First-principles data

Formula; System; Method; Remark; Result
amorphous SiO2 with 4.1 OH per nm²; "reaction O-H* + HfCp2Cl2 → O-Hf(C5H5)Cl2* + CpH (HfCp2Cl2 = dichlorobis(cyclopentadienyl)hafnium) at a full inhibitor layer of (dimethylamino)trimethylsilane (bound by SiMe3(NMe2) + H* → SiC3H9* + C2H7N; 2.8 per nm²), 1.45 nm² cell, gas at 10 Pa"; transition-state theory on rev-vdW-DF2//r2SCAN+rVV10; "not checked against measurements; a higher saddle may lie on the way; a spectator ligand has slipped on or left its metal; one patch of a glass that a learned potential made; the slab has a lower form; with estimated vibrations"; "log10 of the net rate per site in s⁻¹, ignoring competing reactions (150 °C) -43.2; log10 of the net rate per site in s⁻¹, ignoring competing reactions (250 °C) -35.6; log10 of the net rate per site in s⁻¹, ignoring competing reactions (350 °C) -30.4"
amorphous InGaZnO4 of low density (5.24 g/cm³); O atom (bonded to 1 In and 2 Ga at 1.86 to 2.24 Å), defect-free, quenched sample 2; HSE06 on r2SCAN geometries; "such values missed their lab check; a learned potential made the glass"; quadrupole coupling C_Q of ¹⁷O 4.19 MHz